DFT results

Crystal, Symmetry, System, Functional, Zero-phonon transition energy for electron capture by the q = +1 defect [eV], Franck-Condon shift dFC for capture of an electron by a center of charge +1 [eV], Mean phonon energy Eph for capture of an electron by the +1 charge state [meV], "HR factor S, lower limit (e⁻ capture, charge state +1)", Classical CC-diagram barrier to nonradiative electron trapping by a defect of charge +1 [eV], "Spectral width of the emission at T = 300 K (e⁻ capture, initial q = +1) [eV]"
ordered Mg0.125Zn0.875Se, "F-43m, cubic", "Pt_{Zn} center, ordered compound, not a random alloy, Wyckoff site 4b, 4 × Se at d_avg = 2.47 Å", r²SCAN with HSE06 band edges, 1.70, 0.28, 19, 15.1, 1.79, 0.29